DFT results

| Crystal | System | Functional | Remark | Isotropic ¹¹⁹Sn hyperfine coupling constant A_iso [MHz] | Anisotropic ¹¹⁹Sn hyperfine coupling constant b (A∥ = a + 2b) [MHz] |
|---|---|---|---|---|---|
| tetragonal rutile tin dioxide | In_Sn center, charge 0, spin 1/2, about Cs symmetry, nucleus: Sn with 6 O at 1.99 to 2.15 Å, 2.15 Å from the atom with the most spin | r2SCAN on HSE06 geometries | the isotropic part lacks core polarization | 130 | 4.11 |